Calculated properties

- HfSeTe, two-dimensional crystal, bilayer, 180° twist, Te on top of Te: DFT-r2SCAN E_vac − E_F 4.82 eV
- In2GaAlSb4 in P-4m2, #115: MS2 computed band gap E_g 0.34 eV
- Au2CuIn in Pmmm, #47: WC D(E) averaged from about 0.4 eV below to about 0.4 eV above E_F 0.293 states/eV per atom
- Hg2Zn2TeSSe2 in R3m, 1 + 1 superlattice: Stillinger-Weber (force field) cell volume per atom 25.8 A^3/atom
- InPN2, sheet, two layers, turned 180°, N over N: DFT (LDA) D(E) averaged from about 0.2 eV below to about 0.2 eV above E_F 0.227 states/eV per atom, interlayer binding energy E_b of the two sheets 0.165 J/m²
- PtPdTe2SeS in Pm, 2 + 2 superlattice: PBE+D3(BJ) average distance from Se to its 3 nearest neighbors 2.585 Å, average distance from S to its 3 nearest neighbors 2.501 Å
- Ga2TeSe, sheet: DFT (LDA) (remark: doubtful: it includes the strain energy of another functional's geometry) E_form -0.35 eV atom⁻¹
- CsLuSeS in P2/m, 1 + 1 superlattice: LAK (remark: doubtful) average electron effective mass 0.46 m0
- ordered LaBr1.5Cl1.5 in P-3, #147, 2/2 superlattice: MACE-MPA-0 (machine-learned potential) G_H 15.17 GPa, aggregate Young's modulus Y (VRH) 38.55 GPa, Voigt-Reuss-Hill Poisson ratio ν_VRH 0.271, longitudinal wave velocity of the polycrystalline aggregate 3.333 km/s, transverse sound velocity v_t of the polycrystalline aggregate 1.869 km/s, Θ_D (elastic) 199.7 K
- TaSSe, two-dimensional crystal, untwisted bilayer, Se facing a hollow of the other layer: rev-vdW-DF2 D(E) averaged from about 0.2 eV below to about 0.2 eV above E_F 0.801 states/eV per atom, interlayer binding energy E_b of the two sheets 0.427 J/m²
- SnSiCS, two-dimensional crystal: LAK computed E_g (direct) 1.188 eV
- TiMoSiGe in P3m1, #156, 1/1 superlattice: PET-OMAD-S (machine-learned potential) incompressibility 146 GPa
- antimony(III) selenide, two-dimensional crystal, bilayer, 180° twist, Se on top of Se: revPBE+D3(BJ) E_vac − E_CBM 4.68 eV
- InGaAl2O6 in Pm, #6, 2/2 superlattice: DFT-PBEsol E_form -2.33 eV atom⁻¹
- Hf2Zr2CN3 in C2/m, #12, 2/2 superlattice: DFT-PBEsol D(E) averaged from about 0.4 eV below to about 0.4 eV above E_F 0.274 states/eV per atom
- Fe4PdPtNi2 in P4/mmm, #123, 2/2 superlattice: WC D(E) averaged from about 0.4 eV below to about 0.4 eV above E_F 0.808 states/eV per atom, DOS spin polarization near E_F -27.82 %, largest atomic spin magnetic moment 2.756 μB